At the WC level, the (111) surface plane of cubic Mn3Ge [No. 221] (8.3 Å thick) shows a density of states within about 0.2 eV of the Fermi energy of 1.190 states/eV per atom, a DOS spin polarization near E_F of 2.18 % and a largest atomic spin magnetic moment of 2.300 μB. According to GGA-PBEsol, cubic RuGe [No. 221] (remark: doubtful: it includes the strain energy of another functional's geometry) has a ΔE_f of -0.3 eV/atom. According to GGA-PBE, N substituting for O (4-fold site) in Ni3SO6 [R3] (1 in 24) (remark: not the ground state) has a cell spin magnetic moment of 23 μB and a largest atomic spin magnetic moment of 1.577 μB. According to GGA-PBE, the (001) surface of KNaTe [Pnma] (9.4 Å film) has a γ_surf of 0.3 J/m². At the HSE06@PBE level, the (100) surface plane of orthorhombic ZnSiN2 (5.2 Å thick) shows a theoretical E_gap of 3.6 eV. At the GGA-PBE level, a neutral iridium vacancy (V_{Ir}) in orthorhombic WRuIr2O8 [No. 65] (periodic cell with 24 atoms) shows an avg. 1NN radial relaxation around the defect (+ outward, − inward) of 0.173 angstrom and a largest host-atom relaxation distance of 0.245 angstrom. According to PBE0@PBE, monoclinic GeSiO4 [No. 14] has a theoretical lowest direct band-gap energy E_dir of 5.730 eV. At the GGA-PBE level, trigonal WSiC2 [No. 156] shows a density of states within about 0.2 eV of the Fermi energy of 0.380 states/eV per atom. According to GGA-PBE, the (11-20) surface plane of trigonal TaSiC2 [No. 156] (8.0 Å thick) has a density of states within about 0.2 eV of the Fermi energy of 0.251 states/eV per atom. At the GGA-PBE level, orthorhombic Na2Te [No. 62] shows a theoretical E_gap of 1.6 eV. At the WC level, the (10-10) surface of AgNiSn2 [P-3m1] (14.3 Å film) (remark: doubtful: the k-mesh, or the interpolation on it, may be too coarse) shows a density of states within about 0.2 eV of the Fermi energy of 0.561 states/eV per atom. According to HSE06@PBE, the (100) surface plane of orthorhombic Na2MgCl4 [No. 55] (6.9 Å thick) has a theoretical lowest direct band-gap energy E_dir of 5.308 eV. According to HSE06 hybrid DFT, tetragonal HfTiO4 [No. 119] has a theoretical E_gap of 3.7 eV. In experiments on HfTiO4 (orthorhombic, Pbcn), the optical gap is 3.42 eV (nanostructure, nanocrystalline sputtered film, allowed indirect transition, optical transmission). At the GGA-PBEsol level, β-GaAlO3 shows a ΔE_f of -2.6 eV/atom. At the DFT-LDA level, the neutral germanium self-interstitial (Ge_{i}) in monoclinic SnGe10Si [No. 6] (24-atom supercell, referenced to the pure elements) shows a formation enthalpy of 2.7 eV. At the PET-OMat-S (machine-learned potential) level, a tin-for-aluminum substitution (Sn_{Al}) (next to 2 As and 2 Sb) in triclinic Ga3Al3As2Sb4 [No. 1] (on 1 of 6 sublattice sites) shows a ΔE_sub of 0.7 eV.